{"compound": "ordered In0.75Ga0.25Se0.875S0.125", "space_group": "P3m1", "system": "neutral S-on-Ga antisite (next to 1 In and 3 S), 48-atom cell, chemical potentials of the pure elements", "method": "HSE06+D3(BJ)", "remark": "doubtful: it includes the strain energy of another functional's geometry", "formation energy [eV]": 2.00}
{"compound": "NbO8Ti3", "space_group": "Cm", "system": "neutral Ti vacancy (site 1 of 3), 36-atom cell, chemical potentials of the pure elements", "method": "HSE", "remark": "doubtful: it includes the strain energy of another functional's geometry", "formation energy [eV]": 7.00}
{"compound": "elpasolite-type F6FeK2Li", "space_group": "Fm-3m", "system": "neutral Li vacancy, 40-atom cell, chemical potentials of the pure elements", "method": "HSE", "remark": "doubtful: it includes the strain energy of another functional's geometry", "formation energy [eV]": 7.22}
{"compound": "LiZrMn2Se6", "space_group": "P-3m1", "system": "neutral Se vacancy (next to 3 Mn), 30-atom cell, from the pure elements", "method": "DFT-LDA", "remark": "doubtful: it includes the strain energy of another functional's geometry", "formation energy [eV]": 1.90}
{"compound": "BBaS3", "space_group": "P1", "system": "neutral B vacancy (site 2 of 2), 30-atom cell, chemical potentials of the pure elements", "method": "DFT-LDA", "remark": "doubtful: it includes the strain energy of another functional's geometry", "formation energy [eV]": 2.83}
{"compound": "Al2C3Hf8N3", "space_group": "P-3m1", "system": "neutral Hf vacancy (next to 3 C), 48-atom cell, chemical potentials of the pure elements", "method": "r²SCAN", "formation energy [eV]": 5.54}
{"compound": "AsCsZn", "space_group": "P-6m2", "system": "neutral Cs vacancy, 36-atom cell, chemical potentials of the pure elements", "method": "HSE", "remark": "doubtful: it includes the strain energy of another functional's geometry", "formation energy [eV]": 1.72}
{"compound": "Ta5WAl2C4", "space_group": "P-3m1", "system": "neutral Ta-on-Al antisite, 48-atom cell, from the pure elements", "method": "r²SCAN", "formation energy [eV]": 0.81}
{"compound": "In2Rh3Y3", "space_group": "P63/mcm", "system": "neutral In-on-Rh antisite, 32-atom cell, chemical potentials of the pure elements", "method": "r²SCAN+SOC", "remark": "doubtful: it includes the strain energy of another functional's geometry", "formation energy [eV]": 1.27}
{"compound": "As3Ga2In5P4", "space_group": "Cm", "system": "neutral P vacancy (site 4 of 4), 42-atom cell, chemical potentials of the pure elements", "method": "r²SCAN", "formation energy [eV]": 2.98}
{"compound": "N2SSc4Sn", "space_group": "P-6m2", "system": "neutral N-on-S antisite, 32-atom cell, chemical potentials of the pure elements", "method": "r²SCAN", "formation energy [eV]": 1.52}
{"compound": "Cd2Cs2Po2S", "space_group": "C2/m", "system": "neutral interstitial S, 28-atom cell, chemical potentials of the pure elements", "method": "r²SCAN", "formation energy [eV]": 0.52}
{"compound": "N6NbTiZr4", "space_group": "P3m1", "system": "neutral Nb-on-Zr antisite (site 4 of 4), 48-atom cell, chemical potentials of the pure elements", "method": "r²SCAN", "remark": "doubtful: the cells may differ in a second way, such as a distortion that only some of them made, so their differences needn't come from the stated change", "formation energy [eV]": 1.37}
{"compound": "GaPdRuZn", "space_group": "F-43m", "system": "neutral Ru-on-Zn antisite, 32-atom cell, chemical potentials of the pure elements", "method": "GGA-PBEsol", "formation energy [eV]": 2.04}
{"compound": "Cd2HgS3", "space_group": "Cm", "system": "neutral Hg vacancy (site 2 of 2), 36-atom cell, chemical potentials of the pure elements", "method": "HSE", "remark": "doubtful: it includes the strain energy of another functional's geometry", "formation energy [eV]": 3.95}
{"compound": "Na4O4Ti", "space_group": "P-1", "system": "neutral O vacancy (site 3 of 4), 36-atom cell, chemical potentials of the pure elements", "method": "r²SCAN+rVV10", "formation energy [eV]": 6.13}
{"compound": "Al3Cu2Sr", "space_group": "Cmcm", "system": "neutral Al vacancy (7-fold site), 24-atom cell, chemical potentials of the pure elements", "method": "HSE", "remark": "doubtful: it includes the strain energy of another functional's geometry", "formation energy [eV]": 1.81}
{"compound": "Sb2SeTe2", "system": "neutral Sb vacancy (next to 2 Se and 4 Te) in a sheet, 20-atom cell, chemical potentials of the pure elements", "method": "HSE", "remark": "doubtful: it includes the strain energy of another functional's geometry", "formation energy [eV]": 1.77}
{"compound": "GeSb2Te4", "system": "neutral Ge-on-Te antisite (next to 3 Sb) in a sheet, 28-atom cell, from the pure elements", "method": "MACE-MPA-0 (machine-learned potential)", "formation energy [eV]": 1.10}
{"compound": "GaSc5Te4", "space_group": "I4/m", "system": "neutral Sc vacancy (next to 1 Ga and 5 Te), 30-atom cell, chemical potentials of the pure elements", "method": "HSE", "remark": "doubtful: it includes the strain energy of another functional's geometry", "formation energy [eV]": 1.10}
{"compound": "Cd5Hg2Te7", "space_group": "Cm", "system": "neutral Hg vacancy (site 1 of 2), 42-atom cell, from the pure elements", "method": "vdW-DF-cx", "remark": "doubtful: it includes the strain energy of another functional's geometry", "formation energy [eV]": 1.63}
{"compound": "I3Ru", "space_group": "P63/mcm", "system": "neutral O interstitial, 24-atom simulation cell, I-rich chemical potentials", "method": "rVV10", "remark": "doubtful: the cells may differ in a second way, such as a distortion that only some of them made, so their differences needn't come from the stated change", "formation energy [eV]": -0.56}
{"compound": "Mo3VS6Se2", "space_group": "P-6m2", "system": "neutral Mo-on-S antisite (site 2 of 3), 36-atom cell, from the pure elements", "method": "r²SCAN+rVV10", "formation energy [eV]": 5.08}
{"compound": "GaInN3Sc", "space_group": "C2/m", "system": "neutral N vacancy (next to 3 Ga, 1 In and 2 Sc), 24-atom cell, chemical potentials of the pure elements", "method": "r²SCAN", "formation energy [eV]": 2.83}